With r2SCAN, we obtain for Nb substituting for Bi in tetragonal scheelite BiVO4 in I41/a (1 in 4) a net spin moment of the cell of 2 μB and a largest spin moment on one atom of 0.731 μB.
Calculations on In substituting for Sn in SnZrBr6 in C2/m (1 in 4) with LDA (remark: doubtful: the moment doesn't fit the electron count, so bands are partly filled on this k-mesh) yield a net spin moment of the cell of 0.776 μB and a largest spin moment on one atom of 0.145 μB.
With BEEF-vdW, we obtain for N_O (next to 2 Fe and 2 Ti) in ferrous dititanate in P-1 (1 out of 20) (remark: doubtful) a net spin moment of the cell of 0.005 μB and a largest spin moment on one atom of 3.621 μB.
Calculations on Fe_Pd (next to 8 Pd and 4 Ta) in TaPd6Te in P4/mmm (1 out of 24) with HSE06 yield a net spin moment of the cell of 3.67 μB and a largest spin moment on one atom of 3.478 μB.
With PBEsol, we obtain for Ag_Zn in wurtzite zinc(II) sulfide (1 out of 18) (remark: doubtful) a net spin moment of the cell of 0.250 μB and a largest spin moment on one atom of 0.044 μB.
Calculations on Li_Mo in orthorhombic molybdic oxide (x_Li = 12.5%) with r²SCAN+rVV10 yield a net spin moment of the cell of 1 μB and a largest spin moment on one atom of 0.656 μB.
Calculations on Hf substituting for In in MgInAlTe4 in I-4 (1 in 5) with MS1 yield a net spin moment of the cell of 0.999 μB and a largest spin moment on one atom of 0.569 μB.
Calculations on a neutral Ba vacancy in BaY2O4 in Fd-3m (28-atom cell) with PBEsol yield a net spin moment of the cell of 2 μB and a largest spin moment on one atom of 0.380 μB.
Calculations on neutral H_i in MnGeCl4 in C2/m (36-atom supercell) with rev-vdW-DF2 yield a net spin moment of the cell of 29 μB and a largest spin moment on one atom of 4.338 μB.
Calculations on neutral Li_i in CaMg6ZnO8 in P4/mmm (32-atom supercell) with PBEsol (remark: doubtful) yield a net spin moment of the cell of 0.047 μB and a largest spin moment on one atom of 0.013 μB.
With r²SCAN+D3(BJ), we obtain for Sb_Si in orthorhombic silicon(IV) sulfide (1 out of 12) a net spin moment of the cell of 1 μB and a largest spin moment on one atom of 0.211 μB.
With LDA, we obtain for Se_Cl (site 2 of 2) in rubidium chloride in R3m (1 out of 14) a net spin moment of the cell of 1 μB and a largest spin moment on one atom of 0.896 μB.
Calculations on Sc_Ca (site 1 of 2) in two-layer pseudowollastonite (monocalcium silicate) (1 out of 6) with r²SCAN+D3(BJ) yield a net spin moment of the cell of 1 μB and a largest spin moment on one atom of 0.574 μB.
Calculations on Fe_Mn in RaMn2O3 in C2/m (1 out of 12) with r²SCAN+rVV10 yield a net spin moment of the cell of 1 μB and a largest spin moment on one atom of 4.126 μB.
With PBEsol, we obtain for Cd_Ir in K2NaIrH6 in Fm-3m (1 out of 4) a net spin moment of the cell of 1 μB and a largest spin moment on one atom of 0.095 μB.
With PBEsol+U, we obtain for neutral Va_O in UV2O6 in P-31m (27-atom supercell) a net spin moment of the cell of 14 μB and a largest spin moment on one atom of 1.541 μB.
With PBEsol, we obtain for Re_Ge in Ge2N2O in Cmc2_1 (x_Re = 12.5%) a net spin moment of the cell of 1 μB and a largest spin moment on one atom of 0.402 μB.
With OFR2, we obtain for S_O (2-fold site) in Sc2V2O7 in C2/m (x_S = 3.57%) a net spin moment of the cell of 8 μB and a largest spin moment on one atom of 1.243 μB.
Calculations on a neutral S vacancy (site 2 of 2) in ZrSSe in Pmn21 (24-atom cell) with rVV10 (remark: doubtful: the moment doesn't fit the electron count, so bands are partly filled on this k-mesh) yield a net spin moment of the cell of 1.763 μB and a largest spin moment on one atom of 0.227 μB.
Calculations on Zr_Cu in chalcopyrite copper gallium disulfide (1 out of 8) with HSE06 (remark: doubtful) yield a net spin moment of the cell of 1 μB.
Calculations on neutral v_Co (next to 12 Co) in IrCo7 in Fm-3m (32-atom supercell) with PBEsol (remark: doubtful) yield a net spin moment of the cell of 44.14 μB.
Calculations on Fe_Zr in c-trizirconium tetranitride in I-43d (1 out of 12) with PBEsol (remark: doubtful: the moment doesn't fit the electron count, so bands are partly filled on this k-mesh) yield a net spin moment of the cell of 4.14 μB and a largest spin moment on one atom of 2.981 μB.
Calculations on neutral v_Ti in TiPdGe in F-43m (48-atom supercell) with HSE06 yield a net spin moment of the cell of 2 μB.
With HSE06, we obtain for Se_Sb in LiMnSb in P4/nmm (1 out of 8) (remark: doubtful) a net spin moment of the cell of 0.000 μB and a largest spin moment on one atom of 4.358 μB.
Calculations on neutral Ca_i in BaCaZnS3 in Cmcm (36-atom supercell) with HSE06 (remark: doubtful) yield a net spin moment of the cell of 0.250 μB and a largest spin moment on one atom of 0.025 μB.
With PBEsol, we obtain for neutral v_Cd in CdAl2SnO6 in R3 (40-atom supercell) a net spin moment of the cell of 2 μB and a largest spin moment on one atom of 0.270 μB.
With LDA, we obtain for Cd_Y in orthorhombic perovskite YGaO3 (1 out of 8) a net spin moment of the cell of 0.956 μB and a largest spin moment on one atom of 0.137 μB.
Calculations on Sb substituting for S (site 1 of 3) in Pb5SnS3Se3 in P3m1 (1 in 9) with rev-vdW-DF2 (remark: doubtful) yield a net spin moment of the cell of 0.001 μB and a largest spin moment on one atom of 0.000 μB.
With r2SCAN, we obtain for N_O (site 2 of 8) in SnGeSi2O8 in Pm (x_N = 6.25%) a net spin moment of the cell of 0.999 μB.
With LDA, we obtain for Ta_Hf in K2PbHfSe4 in P2/m (1 out of 4) (remark: doubtful: the moment doesn't fit the electron count, so bands are partly filled on this k-mesh) a net spin moment of the cell of 0.744 μB and a largest spin moment on one atom of 0.345 μB.
Calculations on Fe_V in CaV2O5 in Pmmn (1 out of 8) with r²SCAN+rVV10 (remark: not the ground state) yield a net spin moment of the cell of 11 μB and a largest spin moment on one atom of 3.736 μB.
Calculations on neutral v_La in La3CrAlS7 in P6_3 (24-atom supercell) with r²SCAN+rVV10 yield a net spin moment of the cell of 5.007 μB and a largest spin moment on one atom of 2.801 μB.